DFT results

crystal & space group & functional & result \\
\hline
triclinic GaS$_2$ & P-1, triclinic & r2SCAN & ρ$_{calc}$ 3.12 g/cm^3; decomposition energy ΔE$_d$ (compound minus competing phases) 116 meV atom⁻¹; crystal binding energy relative to isolated atoms 3.48 eV atom⁻¹ \\
orthorhombic SrTeO$_4$ (strontium tellurate) & Pbcn, orthorhombic & r2SCAN+rVV10 & ρ$_{calc}$ 5.08 g/cm^3; decomposition energy ΔE$_d$ (compound minus competing phases) -91 meV atom⁻¹; crystal binding energy relative to isolated atoms 4.65 eV atom⁻¹ \\
Y4Co3Ga16 & P4/mmm & r2SCAN & ρ$_{calc}$ 6.95 g/cm^3; decomposition energy ΔE$_d$ (compound minus competing phases) -10 meV atom⁻¹; crystal binding energy relative to isolated atoms 3.82 eV atom⁻¹; D(E$_F$) 0.16 per eV per atom \\
Pd2AgSi4 & R-3m & r2SCAN & ρ$_{calc}$ 6.18 g/cm^3; decomposition energy ΔE$_d$ (compound minus competing phases) 224 meV atom⁻¹; crystal binding energy relative to isolated atoms 4.32 eV atom⁻¹; D(E$_F$) 0.33 per eV per atom \\
hexagonal Sn$_3$Sr$_2$O$_8$ & P6$_3$mc, hexagonal & r2SCAN & ρ$_{calc}$ 5.43 g/cm^3; decomposition energy ΔE$_d$ (compound minus competing phases) 126 meV atom⁻¹; crystal binding energy relative to isolated atoms 4.99 eV atom⁻¹ \\
Sc2SeS2 & Fddd & r2SCAN+rVV10 & ρ$_{calc}$ 3.52 g/cm^3; decomposition energy ΔE$_d$ (compound minus competing phases) 1 meV atom⁻¹; crystal binding energy relative to isolated atoms 5.59 eV atom⁻¹ \\
PdV2O6 & P-1 & r2SCAN+U & ρ$_{calc}$ 4.91 g/cm^3; decomposition energy ΔE$_d$ (compound minus competing phases) 19 meV atom⁻¹ \\
rhombohedral In$_2$Y$_2$S & R-3m, rhombohedral & r2SCAN & ρ$_{calc}$ 5.50 g/cm^3; decomposition energy ΔE$_d$ (compound minus competing phases) 197 meV atom⁻¹; crystal binding energy relative to isolated atoms 4.26 eV atom⁻¹; D(E$_F$) 0.53 per eV per atom \\
cubic Ca$_3$SrO$_4$ & Pm-3m, cubic & r2SCAN & ρ$_{calc}$ 3.83 g/cm^3; decomposition energy ΔE$_d$ (compound minus competing phases) 45 meV atom⁻¹; crystal binding energy relative to isolated atoms 5.54 eV atom⁻¹ \\
trigonal Ba$_3$Ti$_3$O$_{12}$B$_2$ & P31m, trigonal & r2SCAN & ρ$_{calc}$ 4.95 g/cm^3; decomposition energy ΔE$_d$ (compound minus competing phases) 12 meV atom⁻¹; crystal binding energy relative to isolated atoms 6.55 eV atom⁻¹ \\
tetragonal LaBa$_4$O$_5$ & I4/m, tetragonal & r2SCAN & ρ$_{calc}$ 6.30 g/cm^3; decomposition energy ΔE$_d$ (compound minus competing phases) 31 meV atom⁻¹; crystal binding energy relative to isolated atoms 5.45 eV atom⁻¹; D(E$_F$) 0.21 per eV per atom \\
Sc4In2O9 & P-3c1 & r2SCAN & ρ$_{calc}$ 5.09 g/cm^3; decomposition energy ΔE$_d$ (compound minus competing phases) 39 meV atom⁻¹; crystal binding energy relative to isolated atoms 6.25 eV atom⁻¹ \\